Computed values

## RuP3 in P-1, No. 2, Si_P center, Wyckoff 2i, at 0.16 0.78 0.34 in direct coordinates
r2SCAN with HSE06 band edges results
transition level ε(0/-) measured from the VBM: 0.04 eV
transition level ε(0/-) measured down from the CBM: 1.89 eV

## NaZnP in P4/nmm, No. 129, Fe_Zn center
r2SCAN with HSE06 band edges results
transition level ε(+/0) measured from the VBM: 0.51 eV
transition level ε(+/0) measured down from the CBM: 1.25 eV
transition level ε(0/-) measured from the VBM: 1.22 eV
transition level ε(0/-) measured down from the CBM: 0.55 eV